Computed values

crystal, symmetry, case, theory, "electronic permittivity, as AMSET was given it"
LiSe2Ta, R-3m, "temperature: 300, bands: hse06, carriers: holes, doping: 19", perturbation theory (r2SCAN), 11.8
Cu4GeO4, I-4m2, "temperature: 300, bands: hse06, carriers: holes, doping: 19", perturbation theory (r2SCAN+U), 4.6
Cu2GeS3TeZn, Cm, -, perturbation theory (r2SCAN), 9.7
PbTe3Th, Fddd, "temperature: 600, bands: hse06, carriers: holes, doping: 19", perturbation theory (r2SCAN), 8.7
NaBiSe2, Fd-3m, "temperature: 600, bands: hse06, carriers: electrons, doping: 19", perturbation theory (r2SCAN), 9.3
Bi2Nb3Te5, I-43m, "temperature: 600, bands: hse06, carriers: holes, doping: 19", perturbation theory (r2SCAN), 24.8
BaCu2GeSe4, P3121, -, perturbation theory (r2SCAN), 8.7
Cu3Se2TaTe2, F-43m, "temperature: 900, bands: hse06, carriers: electrons, doping: 19", perturbation theory (r2SCAN), 7.6
AsCu3S3, R3c, "temperature: 600, bands: hse06, carriers: electrons, doping: 19", perturbation theory (r2SCAN), 9.9
BaNb2Te4, Pbcm, "temperature: 600, bands: hse06, carriers: holes, doping: 19", perturbation theory (r2SCAN), 13.7
Cu3S2Tl, Pbcn, -, perturbation theory (r2SCAN), 13.1
HgS, Pnma, "temperature: 900, bands: hse06, carriers: electrons, doping: 19", perturbation theory (r2SCAN), 7.0
MgNb4Se8, F-43m, "temperature: 600, bands: hse06, carriers: holes, doping: 19", perturbation theory (r2SCAN), 13.8
CsSbTeO6, Imma, "temperature: 300, bands: hse06, carriers: electrons, doping: 19", perturbation theory (r2SCAN), 3.6
Ce2N2Pb2Se3, R-3m, "temperature: 600, bands: hse06, carriers: electrons, doping: 19", perturbation theory (r2SCAN), 14.1
BiHgNaSr, P4/nmm, -, perturbation theory (r2SCAN), 22.6
Ag2O3Pd, P63cm, -, perturbation theory (r2SCAN), 12.3
BrMoS, F-43m, "temperature: 900, bands: hse06, carriers: electrons, doping: 19", perturbation theory (r2SCAN), 7.5
ordered Ga0.5Al0.5Sb, I-42d, "temperature: 300, bands: hse06, carriers: electrons, doping: 19", perturbation theory (r2SCAN), 12.2
Cs4InNbP4, P21212, "temperature: 900, bands: hse06, carriers: holes, doping: 19", perturbation theory (r2SCAN), 5.6
Cu4MgNb2Te8, I-4m2, "temperature: 600, bands: hse06, carriers: holes, doping: 19", perturbation theory (r2SCAN), 7.5
hexagonal antiperovskite Ba3NSb, P63/mmc, "temperature: 600, bands: hse06, carriers: holes, doping: 19", perturbation theory (r2SCAN), 9.0
Cu2Te4TiZn, P-42m, "temperature: 600, bands: hse06, carriers: holes, doping: 19", perturbation theory (r2SCAN), 8.3
Ga2InOs, P-421m, "temperature: 300, bands: hse06, carriers: holes, doping: 19", perturbation theory (r2SCAN), 16.0
AgAuSb2Te2, Cc, "temperature: 600, bands: hse06, carriers: holes, doping: 19", perturbation theory (r2SCAN), 29.7
tetragonal rutile O2Sn, -, -, perturbation theory (r2SCAN), 4.1
MoTe12W5, P-62m, "temperature: 900, bands: hse06, carriers: electrons, doping: 19", perturbation theory (r2SCAN), 14.6
BiCu3La3Sb3, R3c, "temperature: 900, bands: hse06, carriers: holes, doping: 19", perturbation theory (r2SCAN), 22.7
As2CaZn2, P-3m1, "temperature: 600, bands: hse06, carriers: electrons, doping: 19", perturbation theory (r2SCAN), 10.8
AgCuGeMgTe4, I-4, "temperature: 900, bands: hse06, carriers: holes, doping: 19", perturbation theory (r2SCAN), 11.2
AgAu3O6, P1, "temperature: 900, bands: hse06, carriers: electrons, doping: 19", perturbation theory (r2SCAN), 9.4
AcAs, Fm-3m, "temperature: 900, bands: hse06, carriers: electrons, doping: 19", perturbation theory (r2SCAN), 13.4